Simulation summary

Cd2 Se3 Zn1 (I-4m2, #119) was studied in GGA-PBE, where its average electron effective mass equals 0.06 m₀. Within r2SCAN+rVV10, PtP2SnSe6 (C2) is found to have an average electron effective mass of 0.54 m₀. Ge6 Si5 Sn1 (Pm, #6) was studied in GGA-PBE (remark: doubtful: the gap is so narrow that the bands may be inverted), where its average electron effective mass equals 0.14 m₀. Within WC, Sc4InN5 (R-3m) (+2% biaxial strain in the (0001) plane, other dimensions held) is found to have an average electron effective mass of 0.38 m₀. Within GGA-PBEsol, Al4 As3 Ga2 Sb3 (Cm, #8) is found to have an average electron effective mass of 0.07 m₀. Within PBE+D3(BJ), B2 caesium hydride (+2.25% shear, axes [110] and [001]) (remark: doubtful) is found to have an average electron effective mass of 0.39 m₀. Within PBEsol+U, zinc metasilicate (Imm2, #44) (initial space group Imm2) is found to have an average electron effective mass of 0.35 m₀. Al2 Lu1 O6 Y1 (P-3m1, #164) was studied in r²SCAN, where its average electron effective mass equals 0.41 m₀. Within GFN1-xTB (tight binding), Al1 B3 N2 P2 (Imm2, #44) (remark: doubtful: it relaxed to a cell whose proportions differ from the given one's by over 8%) is found to have an average electron effective mass of 1.36 m₀. Ag2 Cl6 Li1 Sc1 (Fm-3m, #225) was studied in GGA-PBE, where its average electron effective mass equals 0.37 m₀. A free-standing 2D crystal of S1 Se5 Sn3 (isotropic in-plane strain of +1%) was studied in GGA-PBE, where its average electron effective mass equals 0.35 m₀. YTaO4 (P-4m2) was studied in GGA-PBE (remark: doubtful), where its average electron effective mass equals 0.70 m₀. Within rev-vdW-DF2, PbGeO2 (P4mm) is found to have an average electron effective mass of 0.29 m₀. Within optB88-vdW, H2 N1 Na1 (P42/ncm, #138) is found to have an average electron effective mass of 0.38 m₀. Within GGA-PBE, ordered LiTa0.5Nb0.5O3 (P4/m, #83) (at p = 6 GPa) is found to have an average electron effective mass of 0.46 m₀. cubic strontium zirconium oxide was studied in GGA-PBEsol, where its average electron effective mass equals 0.48 m₀. Within DFT-LDA, Bi1 Mn1 S3 (C2/m, #12) (biaxially strained by +2.25% in the (010) plane) is found to have an average electron effective mass of 0.52 m₀. Ba2SnTiO6 (P4/mmm) (-1% biaxial strain in the (001) plane) was studied in TPSS (remark: doubtful), where its average electron effective mass equals 0.68 m₀. beta-GaAlO3 was studied in GGA-PBE, where its average electron effective mass equals 0.31 m₀. Within GGA-PBE, Cs2 Ge3 I9 Rb1 (P-3m1, #164) is found to have an average electron effective mass of 0.11 m₀. cubic zirconium oxide sulfide (biaxially strained by +0.75% in the (001) plane) was studied in PW91, where its average electron effective mass equals 0.95 m₀. Within mBJ, ordered RbIn0.5Ga0.5Se2 (I-42m, #121) is found to have an average electron effective mass of 0.46 m₀. ordered Cd0.5Zn0.5WO4 (P2, #3) (biaxially strained by -1.5% in the (100) plane) was studied in GGA-PBE, where its average electron effective mass equals 1.87 m₀. Within GGA-PBEsol, O6 Si2 Sn1 (C222, #21) is found to have an average electron effective mass of 0.61 m₀. C6 Si5 Sn1 (P3m1, #156) (biaxially strained by +2.25% in the (0001) plane) was studied in GFN1-xTB (tight binding), where its average electron effective mass equals 0.80 m₀. C40 chromium disilicide ([0001] axis strained by +2.4%, remaining dimensions unchanged) was studied in r²SCAN, where its average electron effective mass equals 0.91 m₀. As measured, unstrained CrSi2 (C40, P6222) has an electron mass of 20.2 m_e (density-of-states). Within GGA-PBE, a free-standing 2D crystal of Sb2 Se1 Te2 (isotropic in-plane strain of +2.25%) is found to have an average electron effective mass of 0.10 m₀. Within PW91, Ge1 O4 Ti1 (Pmmm, #47) ([100] axis strained by +2%, remaining dimensions unchanged) is found to have an average electron effective mass of 0.40 m₀. yttrium orthoniobate (P21/c, #14) ((100) plane strained biaxially by -1.5%, remaining dimensions unchanged) was studied in GGA-PBEsol (remark: doubtful), where its average electron effective mass equals 0.64 m₀. Al2 La1 O6 Y1 (P4/mmm, #123) (+0.75% shear, axes [110] and [001]) was studied in vdW-DF-cx, where its average electron effective mass equals 0.50 m₀. Within r²SCAN, NaAg2PS4 (P-42c) is found to have an average electron effective mass of 0.28 m₀. Within GGA-PBEsol, TiSiC2 (P63mc) (-1% biaxial strain in the (0001) plane) is found to have an average electron effective mass of 0.34 m₀.